First-principles data

Formula; Symmetry; Functional; Magnetic moment [μ_B/atom]
tetragonal SrAg₂Si₂; I4/mmm; r2SCAN+rVV10; 0.00
CdMnO2; R-3m; r2SCAN+U; 0.00
cubic NiZnAs; F-43m; r2SCAN+rVV10; 0.00
Ca3Sc9O16; Pm; r²SCAN; 0.00